Simulation summary

* ScPtCu [Cmcm]: r2SCAN meta-GGA magnetization M 0.00 μB/atom
* Li2CuN [Pnma]: r²SCAN+rVV10 magnetization M 0.00 μB/atom